Calculated properties

K2Tl3NpO6 (C2/m) / DFT (r2SCAN) / field gradient Vzz (K): 2.35 ×10²¹ V/m² / field gradient's asymmetry (K): 0.73 / quadrupole coupling size (K): 3.43 MHz / highest NQR line (K): 1.86 MHz / field gradient Vzz (Np): -33.3 ×10²¹ V/m² / field gradient's asymmetry (Np): 0.10
Sc8InS4 (I4/m) / DFT (r2SCAN) / field gradient Vzz (In): 3.92 ×10²¹ V/m² / field gradient's asymmetry (In): 0.00 / quadrupole coupling size (In): 73.1 MHz / highest NQR line (In): 12.2 MHz / field gradient Vzz (S): 1.12 ×10²¹ V/m² / field gradient's asymmetry (S): 0.20
TaW7 (Im-3m) / DFT (r2SCAN) / field gradient Vzz (Ta): 0.00 ×10²¹ V/m²
trirutile Ta2VO6 / r²SCAN+U / field gradient Vzz (Ta): -6.68 ×10²¹ V/m² / field gradient's asymmetry (Ta): 0.62 / quadrupole coupling size (Ta): 512 MHz / highest NQR line (Ta): 105 MHz / field gradient Vzz (V): -1.40 ×10²¹ V/m² / field gradient's asymmetry (V): 0.17
Sr2PdAgP2 (P-6m2) / DFT (r2SCAN) / field gradient Vzz (Sr): -1.89 ×10²¹ V/m² / field gradient's asymmetry (Sr): 0.00 / quadrupole coupling size (Sr): 13.9 MHz / highest NQR line (Sr): 2.32 MHz / field gradient Vzz (Ag): 21.3 ×10²¹ V/m² / field gradient's asymmetry (Ag): 0.00
CaTeF6 (Fm-3m) / DFT (r2SCAN) / field gradient Vzz (Ca): 0.00 ×10²¹ V/m² / field gradient Vzz (Te): 0.00 ×10²¹ V/m² / field gradient Vzz (F): 10.1 ×10²¹ V/m² / field gradient's asymmetry (F): 0.00
FeNiP (P4/nmm) / DFT (r2SCAN) / field gradient Vzz (Fe): -1.42 ×10²¹ V/m² / field gradient's asymmetry (Fe): 0.00 / field gradient Vzz (Ni): -2.04 ×10²¹ V/m² / field gradient's asymmetry (Ni): 0.00 / quadrupole coupling size (Ni): 7.98 MHz / highest NQR line (Ni): 3.99 MHz
Sc3RuPt2Ga3 (P-62m) / DFT (r2SCAN) / field gradient Vzz (Sc): -1.34 ×10²¹ V/m² / field gradient's asymmetry (Sc): 0.70 / quadrupole coupling size (Sc): 7.13 MHz / highest NQR line (Sc): 1.45 MHz / field gradient Vzz (Ru): 10.3 ×10²¹ V/m² / field gradient's asymmetry (Ru): 0.00
K3Sb (P63/mmc) / r²SCAN+rVV10 / field gradient Vzz (Sb): 2.96 ×10²¹ V/m² / field gradient's asymmetry (Sb): 0.00 / quadrupole coupling size (Sb): 38.8 MHz / highest NQR line (Sb): 11.7 MHz
DyRhIn5 (P4/mmm) / DFT (r2SCAN) / field gradient Vzz (Rh): -0.12 ×10²¹ V/m² / field gradient's asymmetry (Rh): 0.00
LuScO3 (P63cm) / DFT (r2SCAN) / field gradient Vzz (Sc): -7.04 ×10²¹ V/m² / field gradient's asymmetry (Sc): 0.00 / quadrupole coupling size (Sc): 37.4 MHz / highest NQR line (Sc): 8.02 MHz
Zr3Cu (P4/mmm) / DFT (r2SCAN) / field gradient Vzz (Cu): -2.83 ×10²¹ V/m² / field gradient's asymmetry (Cu): 0.00 / quadrupole coupling size (Cu): 15.0 MHz / highest NQR line (Cu): 7.52 MHz
Al(TeO3)F (P21/c) / DFT (r2SCAN) / field gradient Vzz (Al): -1.01 ×10²¹ V/m² / field gradient's asymmetry (Al): 0.38 / quadrupole coupling size (Al): 3.58 MHz / highest NQR line (Al): 1.04 MHz / field gradient Vzz (Te): -47.4 ×10²¹ V/m² / field gradient's asymmetry (Te): 0.33
In2Ga17 (R-3m) / DFT (r2SCAN) / field gradient Vzz (In): -0.33 ×10²¹ V/m² / field gradient's asymmetry (In): 0.00 / quadrupole coupling size (In): 6.10 MHz / highest NQR line (In): 1.02 MHz
Mg4CuZn (I422) / DFT (r2SCAN) / field gradient Vzz (Mg): 1.11 ×10²¹ V/m² / field gradient's asymmetry (Mg): 0.88 / quadrupole coupling size (Mg): 5.32 MHz / highest NQR line (Mg): 1.44 MHz / field gradient Vzz (Cu): -2.06 ×10²¹ V/m² / field gradient's asymmetry (Cu): 0.00
La5TaN6 (C2/m) / DFT (r2SCAN) / field gradient Vzz (Ta): 9.47 ×10²¹ V/m² / field gradient's asymmetry (Ta): 0.04 / quadrupole coupling size (Ta): 726 MHz / highest NQR line (Ta): 156 MHz
K3WS4 (Pnma) / r²SCAN+rVV10 / field gradient Vzz (W): -15.3 ×10²¹ V/m² / field gradient's asymmetry (W): 0.18
Ti9InGa2 (P4/mmm) / DFT (r2SCAN) / field gradient Vzz (In): -0.24 ×10²¹ V/m² / field gradient's asymmetry (In): 0.00 / quadrupole coupling size (In): 4.56 MHz / highest NQR line (In): 0.760 MHz / field gradient Vzz (Ga): -0.79 ×10²¹ V/m² / field gradient's asymmetry (Ga): 0.00
ScPtAl5 (P4/mmm) / DFT (r2SCAN) / field gradient Vzz (Sc): -0.06 ×10²¹ V/m² / field gradient's asymmetry (Sc): 0.00 / quadrupole coupling size (Sc): 0.311 MHz / highest NQR line (Sc): 0.067 MHz
Cu3MnS4 (I-42m) / DFT (r2SCAN) / field gradient Vzz (Mn): 0.17 ×10²¹ V/m² / field gradient's asymmetry (Mn): 0.00 / quadrupole coupling size (Mn): 1.38 MHz / highest NQR line (Mn): 0.413 MHz / field gradient Vzz (S): 0.38 ×10²¹ V/m² / field gradient's asymmetry (S): 0.61
La2MgAu3Sn4 (P-4m2) / DFT (r2SCAN) / field gradient Vzz (La): 6.16 ×10²¹ V/m² / field gradient's asymmetry (La): 0.34 / quadrupole coupling size (La): 30.7 MHz / highest NQR line (La): 6.49 MHz / field gradient Vzz (Mg): -1.19 ×10²¹ V/m² / field gradient's asymmetry (Mg): 0.00
GdNiSn (Pnma) / DFT (r2SCAN) / field gradient Vzz (Gd): 4.37 ×10²¹ V/m² / field gradient's asymmetry (Gd): 0.71 / quadrupole coupling size (Gd): 134 MHz / highest NQR line (Gd): 72.5 MHz / field gradient Vzz (Ni): 2.29 ×10²¹ V/m² / field gradient's asymmetry (Ni): 0.92
BiFeO3 (bismuth iron oxide) (C2/c) / r²SCAN+U / field gradient Vzz (Bi): -39.5 ×10²¹ V/m² / field gradient's asymmetry (Bi): 0.24 / quadrupole coupling size (Bi): 403 MHz / highest NQR line (Bi): 66.9 MHz
LiAlP2Se6 (C2) / r²SCAN+rVV10 / field gradient Vzz (Li): -0.022 ×10²¹ V/m² / field gradient's asymmetry (Li): 0.22 / quadrupole coupling size (Li): 0.021 MHz / highest NQR line (Li): 0.011 MHz / field gradient Vzz (Al): -0.40 ×10²¹ V/m² / field gradient's asymmetry (Al): 0.25
Mn7Co (Im-3m) / DFT (r2SCAN) / field gradient Vzz (Co): 0.00 ×10²¹ V/m²
Zr2Cu2Al (Cmmm) / DFT (r2SCAN) / field gradient Vzz (Zr): -2.16 ×10²¹ V/m² / field gradient's asymmetry (Zr): 0.58 / quadrupole coupling size (Zr): 9.19 MHz / highest NQR line (Zr): 2.61 MHz / field gradient Vzz (Cu): 4.96 ×10²¹ V/m² / field gradient's asymmetry (Cu): 0.23
Dy2BiO2 (I4/mmm) / DFT (r2SCAN) / field gradient Vzz (Bi): -81.8 ×10²¹ V/m² / field gradient's asymmetry (Bi): 0.00 / quadrupole coupling size (Bi): 834 MHz / highest NQR line (Bi): 139 MHz / field gradient Vzz (O): 1.02 ×10²¹ V/m² / field gradient's asymmetry (O): 0.00
CuMn2Te4 (Fd-3m) / r²SCAN+rVV10 / field gradient Vzz (Cu): 0.00 ×10²¹ V/m² / field gradient Vzz (Mn): 0.30 ×10²¹ V/m² / field gradient's asymmetry (Mn): 0.00 / quadrupole coupling size (Mn): 2.36 MHz / highest NQR line (Mn): 0.709 MHz
MgZr4Zn3 (P4/mmm) / DFT (r2SCAN) / field gradient Vzz (Mg): 0.22 ×10²¹ V/m² / field gradient's asymmetry (Mg): 0.00 / quadrupole coupling size (Mg): 1.05 MHz / highest NQR line (Mg): 0.314 MHz / field gradient Vzz (Zr): -0.95 ×10²¹ V/m² / field gradient's asymmetry (Zr): 0.80
Rh3PdZn4 (I4/mmm) / DFT (r2SCAN) / field gradient Vzz (Pd): 0.93 ×10²¹ V/m² / field gradient's asymmetry (Pd): 0.00 / quadrupole coupling size (Pd): 14.9 MHz / highest NQR line (Pd): 4.48 MHz / field gradient Vzz (Zn): -0.73 ×10²¹ V/m² / field gradient's asymmetry (Zn): 0.91
Sc2CBr2 (R-3m) / r²SCAN+rVV10 / field gradient Vzz (Br): 6.55 ×10²¹ V/m² / field gradient's asymmetry (Br): 0.00 / quadrupole coupling size (Br): 48.9 MHz / highest NQR line (Br): 24.4 MHz
Ba6P3ICl2 (C2/m) / r²SCAN+rVV10 / field gradient Vzz (I): -4.28 ×10²¹ V/m² / field gradient's asymmetry (I): 0.44 / quadrupole coupling size (I): 71.3 MHz / highest NQR line (I): 20.7 MHz / field gradient Vzz (Cl): -0.58 ×10²¹ V/m² / field gradient's asymmetry (Cl): 0.45